Calculated properties

Formula; Space group; System; Method; Result
NbWS3Se; Pm; -; r2SCAN+D3(BJ); electronic DOS in a window of about ±0.4 eV centered on the Fermi energy 0.406 states/eV per atom
A15 Mo3Ge; Pm-3n; Pd substituting for Ge, 1 in 8; DFT-r2SCAN; substitution energy E_sub 0.7 eV